FeCo4Ni [P3m1]
functional: r²SCAN
remark: doubtful: the cell's symmetry or starting geometry may have kept it from a lower structure
enthalpy of formation: 0.0 eV per atom

fergusonite YNbO4 [C2/c], La substituting for Nb, 1 in 4
functional: r²SCAN
total spin moment ms of the cell: 2 μB
maximum local spin moment: 0.470 μB

Hf2PdSi2 [C2/m], (100) surface, 13.4 Å film
functional: SevenNet-l3i5 (machine-learned potential)
γ_surf: 1.7 J m⁻²

Ge8 Ir1 Ni2 Pt1 Zr4 [Cm]
functional: r²SCAN
remark: doubtful: it includes the strain energy of another functional's geometry
enthalpy of formation: -0.5 eV per atom